{"formula": "Hf4TaW3Si4", "sg": "I-42m", "case": "-2.25% biaxial strain in the (001) plane, other dimensions held", "xc": "HISS", "strain energy per atom [meV atom⁻¹]": 28.32, "average in-plane normal stress (+ tensile, − compressive) [GPa]": -12.65}
{"formula": "Ba₂Rh₂Si₃Ge₃", "sg": "C2", "case": "-1.5% uniaxial strain along [001]", "xc": "PET-OMAD-S (machine-learned potential)", "strain energy per atom [meV atom⁻¹]": 1.531, "uniaxial stress (tension positive) [GPa]": -1.683}
{"formula": "Cs₄Cu₄Te₃Se", "sg": "Cm", "case": "-3% uniaxial strain along [100]", "xc": "PBEsol+D3", "strain energy per atom [meV atom⁻¹]": 2.190, "uniaxial stress (tension positive) [GPa]": -0.596}
{"formula": "ordered Sn₀.₂₅Ge₀.₆₂₅Si₀.₁₂₅", "sg": "P3m1", "case": "-1.5% uniaxial strain along [0001]", "xc": "PET-OMat-S (machine-learned potential)", "strain energy per atom [meV atom⁻¹]": 2.065, "uniaxial stress (tension positive) [GPa]": -1.669}
{"formula": "MgSiO₃", "sg": "Ibam", "case": "+2.25% shear strain between [001] and [010]", "xc": "PET-OMat-S (machine-learned potential)", "strain energy per atom [meV atom⁻¹]": 1.183, "τ [GPa]": 1.149}
{"formula": "SiC", "sg": "P4₂/mnm", "case": "-1% uniaxial strain along [100]", "xc": "r²SCAN+D4", "strain energy per atom [meV atom⁻¹]": 1.221, "uniaxial stress (tension positive) [GPa]": -3.413}
{"formula": "SrMgSe₂", "sg": "R3̄m", "case": "+1% biaxial strain in the (0001) plane", "xc": "DFT-LDA", "strain energy per atom [meV atom⁻¹]": 1.467, "average in-plane normal stress (+ tensile, − compressive) [GPa]": 1.007}
{"formula": "ZrRhSb", "sg": "F4̄3m", "case": "+0.5% biaxial strain in the (110) plane", "xc": "SCAN+rVV10", "strain energy per atom [meV atom⁻¹]": 0.824, "average in-plane normal stress (+ tensile, − compressive) [GPa]": 1.410}